Calculated properties

interstitial Ni atom in hydrogenated amorphous silicon containing 10 at.% hydrogen, Fermi level at mid-gap / HSE06 on r2SCAN geometries (remark: not checked against measurements; a learned potential made the glass) / preferred charge state: 0.00 e
Si in #227, titanium on the silicon site at the undissociated screw dislocation, Burgers vector 1/2⟨110⟩, line along ⟨110⟩, core structure: glide set, reconstructed with a double period, one defect per 15.4 Å of line / HSE06 on r2SCAN geometries (remark: not checked against measurements) / thermodynamically stable defect charge state at the core, midgap Fermi level: 0.00 e / lowest-formation-energy charge state in the bulk crystal, EF at midgap: 0.00 e / (0/-1) transition level above the bulk valence band maximum for the defect at the dislocation core: 0.84 eV / bulk defect level (0/-1) above Ev: 0.96 eV
GaN in P63mc, Zn on Ga's site at the perfect basal screw dislocation, Burgers vector 1/3⟨11-20⟩, line along ⟨11-20⟩, core structure: shuffle set, in the middle of a six-membered ring, one defect per 12.7 Å of line / HSE06 on r2SCAN geometries (remark: not checked against measurements) / thermodynamically stable defect charge state at the core, midgap Fermi level: -1 e / lowest-formation-energy charge state in the bulk crystal, EF at midgap: -1 e / (0/-1) transition level above the bulk valence band maximum for the defect at the dislocation core: 0.76 eV / bulk defect level (0/-1) above Ev: 0.26 eV
SiC in #186, interstitial helium at the basal 90° Shockley partial with an silicon core, 4H polytype, Burgers vector 1/3⟨1-100⟩, line along ⟨11-20⟩, glide plane (0001), core structure: glide set, with the double-period reconstruction, one defect per 12.3 Å of line / HSE06 on r2SCAN geometries (remark: not checked against measurements) / thermodynamically stable defect charge state at the core, midgap Fermi level: 0.00 e / lowest-formation-energy charge state in the bulk crystal, EF at midgap: 0.00 e
Zn interstitial in a-La₂O₃, Fermi level at mid-gap / r2SCAN+rVV10 on r2SCAN geometries (remark: not checked against measurements; a learned potential made the glass) / preferred charge state: 2 e
Ni interstitial in a-Ta₃N₅, Fermi level at mid-gap / DFT (r2SCAN) (remark: not checked against measurements; a learned potential made the glass) / preferred charge state: 2 e
an extra Pt atom in fluorosilicate glass (SiOF) with 7% F, Fermi level at mid-gap / r2SCAN+rVV10 on r2SCAN geometries (remark: not checked against measurements; the glass is a bond-switching model) / preferred charge state: 0.00 e
Na interstitial in a-HfO₂, Fermi level at mid-gap / DFT (r2SCAN) (remark: not checked against measurements; a learned potential made the glass) / preferred charge state: 1 e
sp²-bonded amorphous BN with a single Sc interstitial, Fermi level at mid-gap / r2SCAN+rVV10 on r2SCAN geometries (remark: not checked against measurements; the glass is a bond-switching model; the guest binds to a flaw of the glass in some cells; an electronic state is unsure) / preferred charge state: 1 e
an extra Mg atom in amorphous Si4O5N2, Fermi level at mid-gap / DFT (r2SCAN) (remark: not checked against measurements; a learned potential made the glass; no lower charge was tried) / preferred charge state: 0.00 e
ZnTe in #216, substitutional Cd on the Zn site at the Te-core 30° Shockley partial, Burgers vector 1/6⟨112⟩, line along ⟨110⟩, glide plane (111), lowest core structure found, one defect per 17.3 Å of line / HSE06 on r2SCAN geometries (remark: not checked against measurements) / thermodynamically stable defect charge state at the core, midgap Fermi level: 0.00 e / lowest-formation-energy charge state in the bulk crystal, EF at midgap: 0.00 e / (+2/0) transition level above the bulk valence band maximum for the defect at the dislocation core: 0.69 eV
low-density a-SiO₂ with one extra La atom, Fermi level at mid-gap / PBEsol on r2SCAN geometries (remark: not checked against measurements; the glass is a bond-switching model; a higher charge may be more stable) / preferred charge state: 1 e
Mo interstitial in a-La₂Si₂O₇, Fermi level at mid-gap / DFT (r2SCAN) (remark: not checked against measurements; a learned potential made the glass; a higher charge may be more stable) / preferred charge state: 4 e
an extra Ni atom in amorphous In2O3, Fermi level at mid-gap / DFT (r2SCAN) (remark: not checked against measurements; a learned potential made the glass) / preferred charge state: 3 e
added indium atom in amorphous SiOₓ at x = 1.75, Fermi level at mid-gap / r2SCAN+rVV10 on r2SCAN geometries (remark: not checked against measurements; the glass is a bond-switching model) / preferred charge state: 1 e
W interstitial in a-LaAlO₃, Fermi level at mid-gap / DD-PBE0 on r2SCAN geometries (remark: not checked against measurements; a learned potential made the glass) / preferred charge state: 5 e
Ni interstitial in a-Al₃O₃N, Fermi level at mid-gap / DD-PBE0 on r2SCAN geometries (remark: not checked against measurements; a learned potential made the glass) / preferred charge state: 1 e
Ir interstitial in a-ZrO₂, Fermi level at mid-gap / DD-PBE0 on r2SCAN geometries (remark: not checked against measurements; a learned potential made the glass) / preferred charge state: 3 e
single Ir atom inserted into an amorphous SiCN:H network with 21 at.% H, Fermi level at mid-gap / HSE06 on r2SCAN geometries (remark: not checked against measurements; the glass is a bond-switching model; the guest binds to a flaw of the glass in some cells) / preferred charge state: 1 e
Mg interstitial in a-La₂O₃, Fermi level at mid-gap / DD-PBE0 on r2SCAN geometries (remark: not checked against measurements; a learned potential made the glass) / preferred charge state: 2 e
ZnS in #216, substitutional N on the S site at the Zn-core 30° Shockley partial, Burgers vector 1/6⟨112⟩, line along ⟨110⟩, glide plane (111), core structure: glide set, unreconstructed, one defect per 15.2 Å of line / HSE06 on r2SCAN geometries (remark: not checked against measurements) / thermodynamically stable defect charge state at the core, midgap Fermi level: -1 e / lowest-formation-energy charge state in the bulk crystal, EF at midgap: -1 e / bulk defect level (0/-1) above Ev: 0.15 eV
an extra Sr atom in amorphous Si2N2O, Fermi level at mid-gap / r2SCAN+rVV10 on r2SCAN geometries (remark: not checked against measurements; a learned potential made the glass; no lower charge was tried; the guest binds to a flaw of the glass in some cells) / preferred charge state: 0.00 e
BP in #216, P on B's site at the P core of the 30° Shockley partial, Burgers vector 1/6⟨112⟩, line along ⟨110⟩, glide plane (111), core structure: glide set, with its core atoms paired along the line, one defect per 12.8 Å of line / HSE06 on r2SCAN geometries (remark: not checked against measurements) / thermodynamically stable defect charge state at the core, midgap Fermi level: 0.00 e / lowest-formation-energy charge state in the bulk crystal, EF at midgap: 2 e / (+2/+1) transition level above the bulk valence band maximum for the defect at the dislocation core: 0.26 eV / (+1/0) transition level above the bulk valence band maximum for the defect at the dislocation core: 0.79 eV / (0/-1) transition level above the bulk valence band maximum for the defect at the dislocation core: 1.57 eV / bulk defect level (+2/+1) above Ev: 1.25 eV
added nickel atom in amorphous SiOₓ at x = 1.5, Fermi level at mid-gap / HSE06 on r2SCAN geometries (remark: not checked against measurements; the glass is a bond-switching model) / preferred charge state: 0.00 e
InP in #216, Cu in an interstitial site at the P core of the perfect 60° dislocation, Burgers vector 1/2⟨110⟩, line along ⟨110⟩, glide plane (111), core structure: glide set, with a 5/7 ring and a single period, one defect per 16.7 Å of line / HSE06 on r2SCAN geometries (remark: not checked against measurements) / equilibrium charge state q at the dislocation core for EF = E_VBM + 63% of Eg: 1 e / equilibrium charge state q in the bulk for EF = E_VBM + 63% of Eg: 1 e
an extra Tl atom in fluorosilicate glass (SiOF) with 7% F, Fermi level at mid-gap / DFT (r2SCAN) (remark: not checked against measurements; the glass is a bond-switching model) / preferred charge state: 1 e
GaSb in #216, substitutional Mg on the Ga site at the Sb-core 30° Shockley partial, Burgers vector 1/6⟨112⟩, line along ⟨110⟩, glide plane (111), core structure: glide set, with its core atoms paired along the line, one defect per 17.3 Å of line / HSE06 on r2SCAN geometries (remark: not checked against measurements; an electronic state is unsure) / thermodynamically stable defect charge state at the core, midgap Fermi level: -1 e / lowest-formation-energy charge state in the bulk crystal, EF at midgap: -1 e
an extra Tl atom in amorphous Al2O3, Fermi level at mid-gap / HSE06 on r2SCAN geometries (remark: not checked against measurements; a learned potential made the glass) / preferred charge state: 1 e
an extra Mn atom in amorphous InGaZnO4, Fermi level at mid-gap / r2SCAN+rVV10 on r2SCAN geometries (remark: not checked against measurements; a learned potential made the glass) / preferred charge state: 3 e
interstitial Sc in organosilicate glass (SiCOH), CH3/Si = 1/3, Fermi level at mid-gap / DFT (r2SCAN) (remark: not checked against measurements; the glass is a bond-switching model; a higher charge may be more stable) / preferred charge state: 1 e
Ni interstitial in a-GeS₂, Fermi level at mid-gap / r2SCAN+rVV10 on r2SCAN geometries (remark: not checked against measurements; a learned potential made the glass; the guest binds to a flaw of the glass in some cells) / preferred charge state: 0.00 e
GaAs in F-43m, Mn on Ga's site at the Ga core of the Lomer edge dislocation, Burgers vector 1/2⟨110⟩, line along ⟨110⟩, glide plane (001), core structure: 5/7 ring, one defect per 16.0 Å of line / HSE06 on r2SCAN geometries (remark: not checked against measurements; the crystal between the cell's cores is strongly sheared) / equilibrium charge state q at the dislocation core for EF = E_VBM + 47% of Eg: -1 e / equilibrium charge state q in the bulk for EF = E_VBM + 47% of Eg: -1 e / bulk defect level (0/-1) above Ev: 0.09 eV